Computed values

PBEsol predicts that zinc-blende CdS has a unit-cell edge length a of 5.824 Å, a calculated density of 4.857 g/cm^3, an average nearest-neighbour interatomic distance of 2.522 Å and a shortest interatomic distance d_min of 2.522 Å. When it is measured, a = 5.82 Å (zincblende, synthetic) and the density is 4.82 g/cm³ (cubic).
PBEsol predicts that the Hf_Ti defect (site 1 of 3) in monoclinic ordered Zr0.25Ti0.75O2 (space group #6) (1/6 substitution) has a unit-cell edge length a of 6.102 Å, a b lattice parameter of 3.824 Å, a unit cell dimension c of 9.249 Å, an average nearest-neighbor distance at the 5-coordinate dopant site of 2.003 Å and a ΔV_atom/V_atom of 2.603 %.
PBEsol gives the Zn_Ga defect (site 1 of 2) in trigonal AlGa2P3 (space group #156) (1/8 substitution) a unit-cell edge length a of 3.847 Å, a unit cell dimension c of 9.429 Å, an average nearest-neighbor distance at the 4-coordinate dopant site of 2.339 Å and a ΔV_atom/V_atom of -0.346 %.
r²SCAN predicts that GeSi9C2 (space group P1) has a unit-cell edge length a of 3.589 Å, a b lattice parameter of 6.287 Å and a unit cell dimension c of 9.518 Å.
PBE gives vanadium at the Cr position in trigonal CrMo3N4 (space group #164) (1/4 substitution) a unit-cell edge length a of 2.840 Å, a unit cell dimension c of 11.09 Å and an average nearest-neighbor distance at the 6-coordinate dopant site of 2.093 Å.
PBEsol gives Al substituting for Ni (4-fold site) in SrHfNi2Bi2 (space group R3m) (12.5% Al) a unit-cell edge length a of 4.407 Å, a unit cell dimension c of 25.17 Å, an average nearest-neighbor distance at the 4-coordinate dopant site of 2.753 Å and a ΔV_atom/V_atom of 4.038 %.
LDA gives orthorhombic VMnO4 (space group #65) a unit-cell edge length a of 6.245 Å, a b lattice parameter of 6.291 Å and a unit cell dimension c of 2.768 Å.
PBE+D3(BJ) predicts that monoclinic SnPb3I8 (space group #10) has a unit-cell edge length a of 7.522 Å, a b lattice parameter of 4.532 Å, a unit cell dimension c of 14.86 Å, a calculated density of 5.812 g/cm^3, an average nearest-neighbour interatomic distance of 3.219 Å and a cell angle beta (conventional cell) of 98.01 deg.